atomic F adsorbate on the Rh(111) slab, lowest-energy site at a coverage of 1.8 F/nm² / rev-vdW-DF2 / F z-coordinate relative to the top atoms of the clean slab (positive towards vacuum) 1.59 Å / closest fluorine–rhodium contact distance 2.25 Å / net Bader charge of F -0.61 e
a-InGaZnO4 at a low density of 5.53 g/cm³, O atom (bonded to 2 Ga and 1 Zn; 2.81 Å from the defect) at interstitial H (charge -1; as H on metal; nearest metals Zn at 1.8 Å, In at 1.9 Å, Ga at 2.6 Å, Zn at 2.7 Å and Ga at 3.4 Å) / r2SCAN (remark: such values missed their lab check; a learned potential made the glass; usually not the lowest form at this charge) / ¹⁷O quadrupole coupling constant (C_Q) 4.21 MHz / quadrupolar asymmetry 0.51
monoclinic HfO2 (No. 14), substitutional Os on the Hf site (Os_Hf), overall spin moment 1 μB when the defect charge is -1, 0 μB when it is -2 / HSE06 / ε(-/2-) − Ev 4.62 eV / Ec − ε(-/2-) 1.10 eV
bare Cu(111), RuO4 adsorbed on a full inhibitor layer of trichloro(propyl)silane (bound by Si(nPr)Cl3 → SiC3H7Cl2* + Cl*; 2.0 per nm²), 1.48 nm² cell / transition-state theory on r2SCAN+rVV10 (remark: not checked against measurements; it binds more strongly between the inhibitors; with estimated vibrations) / Arrhenius parameter Ea of molecular desorption at 250 °C 0.57 eV / base-10 logarithm of the Arrhenius A factor for non-dissociative desorption in s⁻¹ at 250 °C 15.4 / log10 of the rate coefficient for molecular desorption in s⁻¹ at 150 °C 8.6 / log10 of the rate coefficient for molecular desorption in s⁻¹ at 250 °C 9.9 / log10 of the rate coefficient for molecular desorption in s⁻¹ at 350 °C 10.8
the aqueous reaction H3PO4 + Si(OSiH3)3(OP(O)(OH)2) → Si(OSiH3)2(OP(O)(OH)2)2 + SiH3(OH), undissociated molecules at 1 mol/L in pure water, no explicit solvent / r2SCAN-D4/SMD//B3LYP-D4 (remark: checked against only a few measurements) / Gibbs free energy of reaction at 25 °C -6.6 kJ mol⁻¹
gaseous PdOBr⁺, triplet, cation of: bromooxopalladium / r2SCAN-D4//ωB97X-D3(BJ) (remark: the singlet is spin-contaminated, so the true gap may differ much; a ground state's spin is unsure) / relative electronic energy of the singlet (triplet = 0) 0.27 eV
amorphous InGaZnO_x (In/Ga/Zn molar ratio 3/1/2), O atom (bonded to 2 In and 2 Zn; 3.54 Å from the defect) at an O vacancy holding one H (charge +1; as H on metal; the missing O was bonded to 3 In; nearest metals In at 2.0 Å, In at 2.3 Å, In at 2.5 Å, Zn at 3.6 Å and In at 3.7 Å) / LAK on r2SCAN geometries (remark: such values missed their lab check; a learned potential made the glass) / ¹⁷O quadrupole coupling constant (C_Q) 3.25 MHz
W(110) (clean surface), MoO2Cl2 adsorbed on a full inhibitor layer of trimethoxy(propyl)silane (bound by Si(nPr)(OMe)3 → SiC5H13O2* + CH2O* + ½ H2; 2.0 per nm²), cell footprint 1.48 nm² / transition-state theory on rev-vdW-DF2//r2SCAN+rVV10 (remark: not checked against measurements; the adsorbed precursor is ionized, so this holds only at about one per cell; the reference layer relaxed to a lower form; with estimated vibrations) / Arrhenius parameter Ea of molecular desorption at 400 °C 0.90 eV / log10 of the rate coefficient for molecular desorption in s⁻¹ at 250 °C 7.7 / log10 of the rate coefficient for molecular desorption in s⁻¹ at 400 °C 9.7 / log10 of the rate coefficient for molecular desorption in s⁻¹ at 550 °C 10.9
aqueous Ti(OH)3-OTi(OH)3 + NH3 reaction (Ti–O cleavage, TiO2 cluster model), with 3 more explicit water molecules and 1 mol dm⁻³ etchant, entering group attaches to the metal first, not the most favourable route found / LC-ωPBE-D3(BJ)/SMD//B3LYP-D4 (remark: this method missed its lab check; the metal has fewer neighbors than in many solids, so may react far more easily than its film; the metal may hold too few waters; ωB97M-V's barriers on metals are below measured ones; forms with a further bridge, which can be much lower, were left out) / ΔG‡ at 25 °C (maximum rise in G from the reactants or any prior minimum) 60.6 kJ mol⁻¹
the reaction cyclo[C(CHC)CHCHCHCH]* → CHCHCHC(CH)CHC* on Ru(0001) / RPBE//rev-vdW-DF2 (remark: not checked against measurements) / ΔE_rxn (species adsorbed separately) 0.43 eV
IrAl (No. 221), [001](110) slip, stretched by 3% perpendicular to the plane, with the work term for that constant stress included / RPBE on r2SCAN geometries (remark: not checked against measurements) / unstable SFE with out-of-plane relaxation only 920 mJ/m²
Nb in place of one Si atom 4.5 Å below the Si-terminated CoSi2(111) surface / rev-vdW-DF2 / Nb z-coordinate relative to the top atoms of the clean slab (positive towards vacuum) -4.44 Å / shift of Nb from its lattice site 0.10 Å / closest niobium–cobalt contact distance 2.38 Å / closest niobium–silicon contact distance 2.73 Å / net Bader charge of Nb 1.12 e / largest shift in a host atom's position 0.25 Å